Calculated properties

hexagonal InCuGa2O4 (space group P-6m2)
functional: MACE-MPA-0 (machine-learned potential)
remark: without LO-TO splitting
highest zone-center phonon: 670 cm⁻¹

NbTi2Mo3N6 (space group P3m1)
functional: SevenNet-l3i5 (machine-learned potential)
formation energy: -0.79 eV per atom

hexagonal TiSiC2 (space group P6_3mc), +3% [0001] uniaxial strain
functional: PBE0
computed smallest direct gap: 2.674 eV

monoclinic V2Co3Cu3 (space group C2/m), -4.5% [001] uniaxial strain
functional: DFT (PBE)
volume: 11.4 Å³ per atom

brookite (TiO2)
functional: DFT (PBEsol)
formation energy: -3.16 eV per atom
experiment: formation enthalpy = -941.8 kJ/mol (brookite, 298 K)

orthorhombic TiTaAl4 (space group Imma)
functional: DFT (PBE)
remark: doubtful: it includes the strain energy of another functional's geometry
formation energy: -0.33 eV per atom

monoclinic HfTi3N4 (space group C2/m), under biaxial strain of +3% in the (001) plane
functional: revTPSS
density of states within about 0.2 eV of the Fermi level: 0.456 states/eV per atom

MnFe2 (space group Fmmm), -1.6% biaxial strain in the (010) plane
functional: DFT (PBE)
density of states within about 0.2 eV of the Fermi level: 1.123 states/eV per atom
mean Fermi velocity: 3.113 10⁵ m/s
spin polarisation near the Fermi level: 46.27 %
largest spin moment on one atom: 2.105 μB
energy relative to the unstrained cell: 7.517 meV/atom
mean in-plane stress, positive in tension: -6.975 GPa

monoclinic Ag2ZnC4N4S4 (space group C2/c), +1.5% [100] uniaxial strain
functional: DFT (PBEsol)
longest distance from C to its first shell of neighbours: 1.178 Å
mean transverse strain: -0.710 %

KScHf2O6 (space group Amm2), at 10 GPa
functional: PET-MAD-S 1.6 (machine-learned potential)
volume: 13.0 Å³ per atom

Sb4SeTe5 (space group Cm)
functional: PET-MAD-S 1.6 (machine-learned potential)
remark: doubtful: it includes the strain energy of another functional's geometry
formation energy: -0.09 eV per atom

trigonal TaCrMoC3 (space group P3m1), under biaxial strain of +2% in the (0001) plane
functional: DFT (PBE)
lattice constant a: 3.155 Å
lattice constant c: 7.213 Å
density: 9.744 g/cm³
mean distance to the nearest neighbour: 2.160 Å
shortest distance from Mo to its first shell of neighbours: 2.194 Å
longest distance from Mo to its first shell of neighbours: 2.219 Å

InAlN2 (space group P-6m2), on the lattice of GaAlN2
functional: PET-OMat-S (machine-learned potential)
remark: without LO-TO splitting
highest zone-center phonon: 889 cm⁻¹

tetragonal CaMnSe3 (space group I4/m), under biaxial strain of +0.75% in the (110) plane
functional: DFT (PBE)
remark: not the ground state
volume: 22.7 Å³ per atom

orthorhombic Ti2PdAu (space group Pmm2), uniaxial strain ∥ [001]: +1.5%, transverse dimensions constant
functional: PBE+SOC
density of states within about 0.2 eV of the Fermi level: 1.149 states/eV per atom
mean Fermi velocity: 2.557 10⁵ m/s

tetragonal Ni3Ag4 (space group I4/mmm)
functional: SCAN
computed band gap: 0.00 eV

tetragonal SrRuO3 (space group I4/mcm)
functional: r2SCAN meta-GGA
magnetic moment: 0.40 μB per atom
experiment: SrRuO3 (GdFeO3-type orthorhombic perovskite, Pnma): saturation moment per atom = 0.32 μB (approximate)

trigonal CoPt2Al (space group P3m1), at p = 10 GPa
functional: MACE-MPA-0 (machine-learned potential)
volume: 13.6 Å³ per atom

Cu5Cl3Br2 (space group Immm)
functional: DFT (PBEsol)
remark: doubtful: the gap is so narrow that the bands may be inverted
electron effective mass: 0.22 electron masses

HfZrMo2N4 (space group Pmm2), -1% biaxial strain in the (001) plane
functional: SevenNet-0 (machine-learned potential)
energy relative to the unstrained cell: 2.748 meV/atom
mean in-plane stress, positive in tension: -3.900 GPa

wurtzite InAs (space group P6_3mc), +2% (0001) biaxial strain, out-of-plane dimension fixed
functional: DFT (PBEsol)
lowest optical phonon at the zone centre (negative if imaginary): 39.73 cm⁻¹

Sn2SSe, sheet
functional: HSE06@PBE
ionization energy: 4.41 eV

hexagonal TaNbN2 (space group P-6)
functional: rev-vdW-DF2
volume: 11.4 Å³ per atom

tetragonal Rb4HCl3 (space group P4/mmm), under biaxial strain of -0.5% in the (100) plane
functional: PBEsol+D3
energy relative to the unstrained cell: 0.137 meV/atom
mean in-plane stress, positive in tension: -0.137 GPa